Simulation summary

Al3MoO6 in R-3 | r²SCAN+U | formation energy: -3.0 eV/atom